Computed values

| compound | space group | system | method | remark | result |
|---|---|---|---|---|---|
| Si(110), with one H on each top Si atom | - | BCl3 adsorbed, 1.25 nm² cell | transition-state theory on optB88-vdW//r2SCAN+rVV10 | not checked against measurements | log10 of the molecular desorption rate constant in s⁻¹ at 150 °C 12.0; log10 of the molecular desorption rate constant in s⁻¹ at 250 °C 12.6; log10 of the molecular desorption rate constant in s⁻¹ at 350 °C 13.0 |
| reduced-density amorphous InGaZnO4 (ρ = 5.53 g cm⁻³) | - | O atom (bonded to 1 In and 3 Zn at 1.99 to 2.20 Å), defect-free, quenched sample 4 | r2SCAN | such values missed their lab check; a learned potential made the glass | nuclear quadrupole coupling constant C_Q of ¹⁷O -1.73 MHz; asymmetry parameter of the nuclear quadrupole interaction 0.61 |
| aqueous cleavage of the Si-Si bond of Si(SiH3)(PH2)(OH)-SiH3 (a cluster model of silicon with phosphorus) by OH⁻ | - | 3 further explicit waters, etchant at 1 mol/L, associative path | PBE0-D3(BJ)/SMD//B3LYP-D4 | this method missed its lab check; the change with temperature is unreliable | per-bond log10 TST rate (rate in s⁻¹) for 1 M etchant at T = 80 °C 2.8 |
| amorphous SiO2 with 4.1 Si-CH3 groups/nm² | - | N atom (in a molecule with no bond to the surface; bonded to 2 C) of intact adsorbed 1,2,4-triazole, coverage 0.69 per nm² | HSE06 ΔSCF on r2SCAN+rVV10 geometries | its lab check passed, but had no case like this; one small patch, and a learned potential made the glass | EB(N 1s) (adsorbate-free surface E_vac = 0, calibrated to one experimental line) 403.46 eV |
| otherwise clean silicon(001)-2×1 with one gallium atom bonded to the first atom as its dimer partner | - | reaction H* + H* → H2(g) (recombinative desorption) at neighbouring atoms of two dimers in one row (Si-H and Si-H), 2.36 nm² cell | RPBE//r2SCAN+rVV10 | r2SCAN+rVV10 missed its lab check on barriers; a bare dimer is flat rather than buckled in some state | barrier height 2.03 eV; reverse reaction barrier relative to the adsorbed product state 0.10 eV |
| β-trisilicon tetranitride | - | Y replacing Si, charge +1, spin 1, about Cs symmetry, nucleus: Y with 7 N at 2.20 to 2.91 Å, part of the defect, 4.05 Å from the atom with the most spin | DD-PBE0 on HSE06 geometries | the isotropic part lacks core polarization | ⁸⁹Y Fermi contact coupling a_iso 0.20 MHz; anisotropic ⁸⁹Y hyperfine parameter b (A∥ = a + 2b) -0.08 MHz |
| copper dialuminide (CuAl2) | I4/mcm, tetragonal | Br interstitial, most stable site, Br next to 4 Al and 4 Cu, host Al displaced off the lattice sites, Br taken from HBr with release of H2 | PBEsol on rescaled r2SCAN geometries | not checked against measurements; the small cell strains the interstitial, raising its energy | dissolution energy neglecting zero-point vibrations 2.85 eV; solution energy including r2SCAN zero-point energy 2.85 eV |
| germanium (Ge) | - | substitutional Ag dopant, net spin 2 μB at charge -1 and 1 μB at charge -2 | HSE06 + one-dimensional multiphonon theory | the spin is unsure; from an extrapolated curve; other routes probably dominate; such values missed their lab check badly, and real capture can be far faster | σn (direct multiphonon, 300 K, q = -1) 4e-20 cm²; σn (direct multiphonon, 150 K, q = -1) 2e-21 cm²; σn (direct multiphonon, 450 K, q = -1) 1.3e-19 cm²; direct multiphonon rate coefficient for electron capture at room temperature into the defect with initial charge q = -1 1e-12 cm³/s; activation energy of the electron capture cross-section near 300 K, charge state -1 0.09 eV |
| an isolated pair of neutral Cu and Tc atoms | - | lowest electronic state found, classical scattering by the repulsive part of the potential, by centre-of-mass energy | scalar-relativistic MP2 | not checked against measurements; less sure, as one determinant describes the pair poorly | cross section for momentum transfer at an energy of 100 eV 3.89 Å²; cross section for momentum transfer at an energy of 300 eV 2.47 Å²; cross section for momentum transfer at an energy of 1000 eV 1.39 Å²; cross section for momentum transfer at an energy of 3000 eV 0.758 Å² |
| ordered Hf0.5Zr0.5O2 | Pc, monoclinic | Ta replacing Hf adjacent to a H interstitial, polar orthorhombic phase, Hf and Zr in alternate (001) planes, charge 0, C1 symmetry | HSE06 at r2SCAN's lattice | - | H–Ta bond length at the defect 1.781 Å |
| BN | F-43m | interstitial H at the intrinsic stacking fault on (111), charge +1 | r2SCAN | not checked against measurements | minimum segregation energy over sites in the planar fault, for the side of the polar fault on which the defect has the lower energy, negative if bound to the fault -0.144 eV |
| reaction Cu(dmap)2(g) → Cu(s) + 2 CH3N(CH3)CH2C(CH3)O(g) + H2(g) | - | dmap: 1-dimethylamino-2-propoxide | ωB97M-V with measured sublimation enthalpies | this method missed its lab check | reaction enthalpy at 298 K 0.30 eV |
| initially bare NiAl(110), after adsorbing 4.3 N per nm² | - | removal of one surface atom as Ni(g), 0.92 nm² cell | r2SCAN+rVV10 | not checked against measurements; a rebuilt layer, which a real surface needn't reach; an upper bound | lowest removal energy found among the sites, with any ligands supplied by the surface 5.39 eV |
| amorphous 2:1:1 indium-gallium-zinc oxide | - | O atom (bonded to 2 In and 1 Zn; 3.34 Å from the defect) at an O vacancy holding one H (charge +1; as H on metal; the missing O was bonded to 4 In; nearest metals In at 2.0 Å, In at 2.3 Å, In at 2.5 Å, In at 2.7 Å and In at 3.6 Å) | r2SCAN | not checked against measurements; a learned potential made the glass; without the cell's charged background, about 0.2 eV higher per unit of positive charge; with the core hole its sign may differ | initial-state contribution to the O 1s binding energy shift from the average over O atoms in the defect-free film 0.00 eV; initial-state O 1s core-level binding energy shift relative to the same atom in the defect-free structure -0.04 eV |
| Ga2O3 in the amorphous phase | - | Ga atom (bonded to 4 O; 3.14 Å from the defect) at an O vacancy (charge 0; the missing O was bonded to 3 Ga; nearest metals Ga at 1.5 Å, Ga at 1.7 Å, Ga at 2.0 Å, Ga at 2.8 Å and Ga at 3.1 Å) | LAK on r2SCAN geometries | such values missed their lab check; a learned potential made the glass | NQCC C_Q for Ga-71 21.6 MHz |
| one added water molecule (whole or as two hydroxyls) in amorphous Ga-Zn oxide (Ga:Zn = 1:5) | - | at a site beside a void where it rests at charge 0 as two hydroxyls, with O bonded to Ga at 1.83 Å, Zn at 1.89 Å, and O bonded to Zn at 1.97 Å, Zn at 2.07 Å, Fermi level at the conduction band minimum, against water vapour | r2SCAN | a learned potential made the glass; not checked against measurements, and a related check on crystals missed; without dispersion; one site in one model; includes a lasting rearrangement of the glass | formation energy in charge state 0 -1.02 eV |